r2SCAN run on Tl/ZnO (0001) metal-semiconductor junction finished: specific interface energy γi = 0.90 J m-2
r2SCAN run on Cu/O-terminated diamond (110) metal-semiconductor junction finished: specific interface energy γi = 2.10 J m-2